Within r²SCAN, W3B4 in P-4m2, tetragonal is found to have a crystallographic density D_x of 14.59 g cm⁻³, an energy relative to competing phases of 134 meV/atom, an E_coh per atom of 7.19 eV per atom and a total DOS at the Fermi energy of 0.38 per eV per atom.
Within r2SCAN+rVV10, Bi2OF4 in P21/m is found to have a crystallographic density D_x of 8.36 g cm⁻³, an energy relative to competing phases of 102 meV/atom and an E_coh per atom of 3.94 eV per atom.
Within r²SCAN, MnCu3 in P63/mmc, hexagonal is found to have a crystallographic density D_x of 8.26 g cm⁻³, an energy relative to competing phases of 35 meV/atom, an E_coh per atom of 3.74 eV per atom and a total DOS at the Fermi energy of 0.40 per eV per atom.
Ti2N2F in C2/c, monoclinic was studied in r²SCAN, where its crystallographic density D_x equals 4.32 g cm⁻³, its energy relative to competing phases equals 195 meV/atom, its E_coh per atom equals 6.10 eV per atom and its total DOS at the Fermi energy equals 0.48 per eV per atom.
Hf5Al6C9 in P-3m1 was studied in r²SCAN, where its crystallographic density D_x equals 8.17 g cm⁻³, its energy relative to competing phases equals 20 meV/atom, its E_coh per atom equals 6.75 eV per atom and its total DOS at the Fermi energy equals 0.08 per eV per atom.
Within r2SCAN+rVV10, Cs2W3Mo3Se6 in P-6, hexagonal is found to have a crystallographic density D_x of 7.36 g cm⁻³, an energy relative to competing phases of 2 meV/atom and an E_coh per atom of 5.11 eV per atom.
Within r²SCAN, LiNbO3 (lithium niobate) in Pna21, orthorhombic is found to have a crystallographic density D_x of 4.60 g cm⁻³, an energy relative to competing phases of 31 meV/atom and an E_coh per atom of 6.07 eV per atom. When LiNbO3 (trigonal 3m, R3c) is measured, the density is 4.64 g/cm³ (single crystal).
Within r²SCAN, PrOs4B4 in P42/n, tetragonal is found to have a crystallographic density D_x of 13.59 g cm⁻³, an energy relative to competing phases of -34 meV/atom and a total DOS at the Fermi energy of 0.70 per eV per atom.